{"compound": "Ca1 Ge1 Li2(110) surface", "space_group": "Fm-3m", "system": "t_film = 9.3 Å", "method": "r2SCAN", "vacuum work function [eV]": 3.03}
{"compound": "Cr1 Pd4(001) surface", "space_group": "I4/m", "system": "t_film = 3.9 Å", "method": "r2SCAN", "remark": "not the ground state", "vacuum work function [eV]": 4.80}
{"compound": "Mo3 Ta1 Ti2(110) surface", "space_group": "P4mm", "system": "t_film = 8.9 Å", "method": "PBEsol", "vacuum work function [eV]": 4.62}
{"compound": "Ba1 In1 Pd1 Sn2", "system": "(100)-oriented slab, ca. 10 Å thick, in the ordered crystal's own setting, outermost In sites occupied by Cd", "method": "r2SCAN", "vacuum work function [eV]": 3.55}
{"compound": "Ag1 In3(11-20) surface", "space_group": "P-6m2", "system": "t_film = 4.8 Å", "method": "r2SCAN+D3(BJ)", "vacuum work function [eV]": 4.19}
{"compound": "perovskite SmVO3(001) surface", "system": "t_film = 8.1 Å", "method": "PBEsol", "vacuum work function [eV]": 3.67}
{"compound": "Ge3 Se4(110) surface", "space_group": "C2/m", "system": "t_film = 3.6 Å", "method": "PBEsol", "remark": "doubtful", "vacuum work function [eV]": 4.67}
{"compound": "Ag2 Mg4 Sr1(001) surface", "space_group": "P42/mnm", "system": "t_film = 9.1 Å", "method": "SCAN+rVV10", "vacuum work function [eV]": 3.46}
{"compound": "Ni2 P2 Sc1(100) surface", "space_group": "I4/mmm", "system": "t_film = 5.6 Å", "method": "vdW-DF", "vacuum work function [eV]": 4.06}
{"compound": "Al1 Pt5(10-10) surface", "space_group": "P-62m", "system": "t_film = 16.6 Å", "method": "PBEsol", "vacuum work function [eV]": 5.35}
{"compound": "Ca1 Sb1 Sc1(100) surface", "space_group": "I4/mmm", "system": "t_film = 8.9 Å", "method": "r2SCAN", "vacuum work function [eV]": 3.30}
{"compound": "Ag1 Cu2 La8(110) surface", "space_group": "C2/m", "system": "t_film = 14.8 Å", "method": "r2SCAN", "vacuum work function [eV]": 2.65}
{"compound": "N1 W1(110) surface", "space_group": "Pm-3m", "system": "t_film = 6.7 Å", "observed": "N1 W1 (phase not stated): work function = 5 eV", "method": "HSE06", "vacuum work function [eV]": 3.42}
{"compound": "PtCu2Al2", "space_group": "P3m1", "system": "(11-20) surface, 8.1 Å film", "method": "PBEsol", "vacuum work function [eV]": 4.76}
{"compound": "La6 S2 Sb1 Te3(010) surface", "space_group": "C2/m", "system": "t_film = 19.6 Å", "method": "WC", "vacuum work function [eV]": 2.30}
{"compound": "Au1 Ru2 Y3(110) surface", "space_group": "P4/mmm", "system": "t_film = 12.0 Å", "method": "r2SCAN", "vacuum work function [eV]": 3.60}
{"compound": "Mo1 Ru2(0001) surface", "space_group": "P63/mmc", "system": "t_film = 6.5 Å", "method": "HSE06", "vacuum work function [eV]": 4.26}
{"compound": "Co2 Ni2 Ru3(010) surface", "space_group": "Cm", "system": "t_film = 3.9 Å", "method": "PBEsol", "vacuum work function [eV]": 4.52}
{"compound": "Al2 Ti1(001) surface", "space_group": "I41/amd", "system": "t_film = 12.1 Å", "method": "r2SCAN", "vacuum work function [eV]": 4.35}
{"compound": "Al3 Ni1 Ru2(110) surface", "space_group": "P4/mmm", "system": "t_film = 4.2 Å", "method": "HSE06", "vacuum work function [eV]": 4.74}
{"compound": "Co2 Ni4 Pd1(11-20) surface", "space_group": "R-3m", "system": "t_film = 5.0 Å", "method": "PBEsol", "vacuum work function [eV]": 4.57}
{"compound": "Ga1 Ni7 P2(100) surface", "space_group": "I4/mmm", "system": "t_film = 5.4 Å", "method": "WC", "vacuum work function [eV]": 4.42}
{"compound": "As2 Mg2 Y1(10-11) surface", "space_group": "P-3m1", "system": "t_film = 13.1 Å", "method": "PBEsol", "vacuum work function [eV]": 2.60}
{"compound": "Co2 Pt1(110) surface", "space_group": "I4/mmm", "system": "t_film = 3.7 Å", "method": "r2SCAN", "vacuum work function [eV]": 4.98}